SevenNet-l3i5 (machine-learned potential) predicts that the Bi_Si defect in ThRh2Si2 (space group I4/mmm, tetragonal) (1/10 substitution) has a substitution energy E_sub of 2.26 eV.
PBE gives the Pb_Ba defect (site 1 of 2) in Ba3HfZr2O9 (space group P4/mmm, tetragonal) (1/6 substitution) a substitution energy E_sub of 4.00 eV.
WC predicts that Ti substituting for Sc (site 2 of 2) in ScAlO3 (space group R3) (1 in 8) (remark: doubtful: it includes the strain energy of another functional's geometry) has a substitution energy E_sub of 2.22 eV.
PBE predicts that the Sb_Hg defect in CdHgSSe (space group R3m, rhombohedral) (-1.5% biaxial strain in the (0001) plane (indexed on the ordered cell), 1 in 7) (remark: doubtful: it includes the strain energy of another functional's geometry) has a substitution energy E_sub of 1.18 eV.
LDA gives the Cl_O defect (next to 1 Nb and 2 Ta) in TaNbO5 (space group Pmc2_1, orthorhombic) (1/20 substitution) (remark: doubtful: it includes the strain energy of another functional's geometry) a substitution energy E_sub of 2.89 eV.
PBEsol predicts that Al substituting for Ti in pyrochlore La2Ti2O7 (space group Fd-3m) (1 in 8) has a substitution energy E_sub of 3.34 eV.
AM05 gives Zn substituting for B in Mg3BN3 (space group P63/mmc) (1 in 8) (remark: doubtful: it includes the strain energy of another functional's geometry) a substitution energy E_sub of 3.58 eV.
PBE predicts that the Bi_Co defect in CoCl2 (space group I-42d, tetragonal) (1/10 substitution) has a substitution energy E_sub of 0.39 eV.